Simulation summary

Compound & System & Method & Remark & Result \\
\hline
Ru(0001), with a quarter layer of O in hcp hollows (2×2) & band of the C-H stretch of CH3 bonded to three Ru (the lower in wavenumber of 2 such; one mode per cell) at the reacting site after the step AlMe3 → AlMe2* + Me*, simulation cell of 1.0 nm² & DFT-PBEsol & not checked against measurements; the product may have lower forms & infrared intensity (per cell, field normal to the surface) 0.0 km/mol \\
oxidation of the Si–Sn bond in the SiGeSn cluster model SiH$_2$(OH)-SnH$_3$ by HO$_2$⁻ in water & 3 additional explicit water molecules, 1 M etchant, stepwise oxidation & DLPNO-CCSD(T)/CBS//B3LYP-D4 plus ωB97M-V/SMD solvation & this method missed its lab check & Gibbs energy of the intermediate relative to the separated reactants (adduct, 25 °C) -13.9 kJ/mol; Gibbs energy of the second transition state relative to the separated reactants (Sn-O forms, Si-Sn breaks, O-O breaks and H transfer, 25 °C) -1.7 kJ/mol \\